First-principles data

isolated system of one neutral sulfur atom and one neutral barium atom, lowest-energy state found, with respect to the isolated atoms / scalar-relativistic ωB97M-V (remark: not checked against measurements) / interaction energy (2 Å apart): -1.117 eV / interaction energy (2.2 Å apart): -3.428 eV
the gas-phase reaction VOCl3 + NH3 → VOCl2(NH2) + HCl / CCSD(T)//PBE0-D3(BJ) (remark: not checked against measurements) / reaction enthalpy at 298 K: 18.3 kJ/mol
non-crystalline HfO2 layer over a non-crystalline InGa3Zn2O8 underlayer, Zn atom (bonded to 1 F at 1.96 Å and 3 O at 2.02 to 2.04 Å; bonded to the added F; 2.3 Å into the amorphous InGa3Zn2O8 from the interface) at an O vacancy with added F (charge +1; 0.8 Å into the amorphous InGa3Zn2O8 from the interface) in a stack / PBEsol ΔSCF on HSE06 geometries (remark: atoms' shifts narrowly missed their lab check; one small model of the interface; includes a wider rearrangement of the stack) / core-level Zn 2p binding-energy shift (relative to the same atom without the defect): 0.62 eV / initial-state part of the Zn 2p shift (relative to the same atom without the defect): 0.36 eV / final-state (screening) part of the Zn 2p shift (relative to the same atom without the defect): 0.26 eV
a-SiO2 slab with 4.1 surface OH per nm², reaction OH* + PhPO3H2 → C6H6O3P* + H2O (PhPO3H2 = phenylphosphonic acid), 1.45 nm² surface unit cell, gas-phase pressure of 10 Pa / transition-state theory on r2SCAN+rVV10 (remark: not checked against measurements; one patch of a glass that a learned potential made; the slab has a lower form) / Arrhenius activation energy of desorption of the gaseous product (250 °C): 0.60 eV / log10 of the prefactor of desorption of the gaseous product in s⁻¹ (250 °C): 15.3 / log10 of the rate constant of desorption of the gaseous product in s⁻¹ (250 °C): 9.6
reaction W(s) + WCl6(g) → 2 WCl3(s) / optB88-vdW//rev-vdW-DF2 (remark: this method missed its lab check, putting depositions too far uphill) / electronic reaction energy: -1.47 eV / reaction free energy with each gas at 1 bar (200 °C): -0.51 eV / reaction free energy with each gas at 1 bar (300 °C): -0.32 eV / reaction free energy with each gas at 1 bar (400 °C): -0.14 eV
the gas-phase dissociative electron attachment e⁻ + Si(NMe2)3(OEt) → Si(NMe2)2(OEt)⁻ + NMe2 / PBE0-D3(BJ)//ωB97X-D3(BJ) (remark: not checked against measurements) / thermochemical threshold energy at 0 K: 3.03 eV
isolated system of one neutral gallium atom and one neutral platinum atom, lowest-energy state found, with respect to the isolated atoms / scalar-relativistic r2SCAN (remark: not checked against measurements) / interaction energy (0.8 Å apart): 487.0 eV / interaction energy (0.9 Å apart): 296.5 eV
reaction Ir(CH3C(O)CHC(CH2)O)(CO)2* → Ir(CO)2* + CH3C(O)CHC(CH2)O* on Si-terminated IrSi(011) (axes b < a < c) / optB88-vdW//rev-vdW-DF2 (remark: this method puts whole depositions too far uphill; a bond is so stretched that an adsorbate may be little more than its pieces) / reaction energy (each species adsorbed separately): -1.13 eV
D022 niobium trialuminide (space group I4/mmm, no. 139) / PBEsol + Boltzmann transport with electron-phonon scattering (remark: the same calculation in r2SCAN missed its lab check) / phonon-limited resistivity at 295 K (along a): 23.5 μΩ cm / phonon-limited resistivity at 295 K (along c): 19.4 μΩ cm / phonon-limited resistivity at 295 K (from the conductivity's mean over directions): 22.0 μΩ cm / electron mean free path at 295 K, as ρλ over the phonon-limited resistivity: 32.4 nm
isolated system of one neutral argon atom and one neutral bismuth atom, lowest-lying state found, central collision (b = 0), energy in the centre-of-mass frame / scalar-relativistic ωB97M-V (remark: not checked against measurements; lacks spin-orbit coupling, which matters here) / distance of closest approach (at 1 eV): 2.690 Å / distance of closest approach (at 3 eV): 2.211 Å / distance of closest approach (at 10 eV): 1.821 Å / distance of closest approach (at 30 eV): 1.509 Å / distance of closest approach (at 100 eV): 1.176 Å
zircon (ZrSiO4), zirconium vacancy (V_Zr), charge +1, spin 1/2, about C1 symmetry, nucleus: Zr with 8 O at 2.09 to 2.30 Å, 4.21 Å from the atom with the most spin / r2SCAN on HSE06 geometries (remark: the state is in doubt) / quadrupole coupling eQVzz/h of ⁹¹Zr: -27.1 MHz / net spin on the atom (in its Voronoi cell): 0.000 electrons
splitting of a free MoO2Cl2(AsH3) molecule into neutral MoO2Cl(AsH3) and Cl fragments / ωB97M-V//ωB97X-D3(BJ) (remark: not checked against measurements) / bond dissociation energy at 0 K: 3.26 eV